Computed values

crystal; space group; case; theory; remark; surface energy [J/m2]
ordered In0.4Ga0.2Al0.4As; C2, No. 5; (100) face, 18.5 Å thin film; DFT (PBEsol); -; 0.91
IrPd2Te6; P-31m, No. 162; (10-10) face, 18.5 Å thin film; DFT (PBEsol); -; 0.74
K2TlVSe4; I-42m, No. 121; (001) face, 11.4 Å thin film; DFT (r2SCAN); -; 0.21
ZrSbSe; Immm, No. 71; (100) face, 9.4 Å thin film; DFT (PBEsol); -; 1.16
trigonal bismuth trifluoride; -; (0001) face, 3.6 Å thin film; DFT (PBEsol); -; 0.36
half-Heusler YbPdBi; -; (110) face, 11.7 Å thin film; MACE-MPA-0 (machine-learned potential); -; 0.82
LuCoH3; Cmcm, No. 63; (100) face, 5.3 Å thin film; DFT (PBEsol); -; 1.86
zinc bromide (ZnBr2); I-42d, No. 122; (110) face, 8.2 Å thin film; PET-OMAD-S (machine-learned potential); -; 0.22
ScAgSn; P-6m2, No. 187; (11-20) face, 9.3 Å thin film; vdW-DF2; -; 0.70
NiCu8; I4/mmm, No. 139; (001) face, 3.6 Å thin film; DFT (PBEsol); -; 1.95
WMo3Ru4; P-6m2; (11-20) surface, 4.1 Å film; hybrid DFT (HSE06); doubtful: it includes the strain energy of another functional's geometry; 2.82
orthorhombic GdTiO3; -; (100) face, 11.2 Å thin film; MACE-MPA-0 (machine-learned potential); -; 1.05
SrCa4Ag2; P21/m, No. 11; (100) face, 7.7 Å thin film; DFT (r2SCAN); -; 0.59
HfN; P63/mmc; (11-20) surface, 6.3 Å film; hybrid DFT (HSE06); doubtful: it includes the strain energy of another functional's geometry; 2.62
SrLaNiO4; I4mm, No. 107; (100) face, 7.6 Å thin film; DFT (PBEsol); doubtful; 1.12
YAuSi; P-62m; (10-10) surface, 18.0 Å film; PET-OMat-S (machine-learned potential); -; 1.33
Mg2Rh; P-62m, No. 189; (10-10) face, 6.5 Å thin film; rev-vdW-DF2; doubtful: it includes the strain energy of another functional's geometry; 1.40
Rh2Sn; Pnma; (110) surface, 8.4 Å film; DFT (PBEsol); -; 1.89
Bi2Se2Te; Immm; (100) surface, 10.6 Å film; hybrid DFT (HSE06); -; 0.38
V2ZnN; R-3m; (11-20) surface, 7.1 Å film; hybrid DFT (HSE06); doubtful: it includes the strain energy of another functional's geometry; 2.29
Nb2Pt3; Immm, No. 71; (001) face, 7.1 Å thin film; rev-vdW-DF2; doubtful: it includes the strain energy of another functional's geometry; 2.77
MgCd2Se3; P-3m1; (11-20) surface, 7.9 Å film; MS0; -; 0.49
GdCo2B2; I4/mmm, No. 139; (100) face, 8.8 Å thin film; DFT (PBEsol); -; 2.93
Fe2IrAl3; P4/mmm, No. 123; (110) face, 8.2 Å thin film; HSE03; doubtful: it includes the strain energy of another functional's geometry; 1.47